Computed values

Zn$_3$CuRh$_4$ (space group I4/mmm) by rev-vdW-DF2 -> DOS near E$_F$ (about ±0.4 eV) 1.109 states/eV per atom
Cu$_4$NiCo$_7$ (space group P3m1) by r²SCAN -> DOS near E$_F$ (about ±0.4 eV) 0.685 states/eV per atom, degree of spin polarisation around E$_F$ -41.57 %, largest local magnetic moment (spin contribution) 1.793 μ_B
Os$_2$LaB$_2$ (space group Fddd), B-site P (P$_\text{B}$), 1-in-12 replacement by HSE12s -> DOS near E$_F$ (about ±0.4 eV) 0.253 states/eV per atom
Cu$_5$PtCo$_2$ (space group Cmmm), Co-site Zn (Zn$_\text{Co}$) (next to 2 Co and 10 Cu), 1-in-8 replacement by HSE06 -> DOS near E$_F$ (about ±0.4 eV) 0.255 states/eV per atom, degree of spin polarisation around E$_F$ -14.75 %, largest local magnetic moment (spin contribution) 2.422 μ_B